Simulation summary

1. ZrRu2Si2 [I4/mmm]: linear response in PBEsol electron-phonon coupling λ 0.42
2. MoB3 [R-3m]: linear response in r²SCAN electron-phonon coupling λ 0.24
3. LaPdIn2 [Cmcm]: linear response in PBEsol electron-phonon coupling λ 0.77
4. BaHg [Pm-3m]: linear response in PBEsol electron-phonon coupling λ 0.46
5. SrIrPb3 [I4mm]: linear response in PBEsol electron-phonon coupling λ 0.43
6. Sr5Ga5Si3H2 [R3m]: linear response in PBEsol electron-phonon coupling λ 0.64
7. Li3Cu2Al [P-3m1]: linear response in PBEsol electron-phonon coupling λ 0.47
8. CaPdH [P4/mmm]: linear response in PBEsol electron-phonon coupling λ 0.34
9. Ni2In3 [P-3m1]: linear response in PBEsol electron-phonon coupling λ 0.16
10. YRu [Pm-3m]: linear response in PBEsol electron-phonon coupling λ 0.27
11. Pd2AgH2 [P-3m1]: linear response in PBEsol electron-phonon coupling λ 0.35
12. BaLaCu2Sb2 [P-3m1]: linear response in PBEsol electron-phonon coupling λ 0.38
13. Hf2Ta5Ga [P4/mmm]: linear response in PBEsol electron-phonon coupling λ 0.97
14. TlAs [R-3m]: linear response in PBEsol electron-phonon coupling λ 0.97
15. ScRhPdPb [I-4m2]: linear response in PBEsol electron-phonon coupling λ 0.36
16. PtTl2 [I4/mcm]: linear response in PBEsol electron-phonon coupling λ 0.61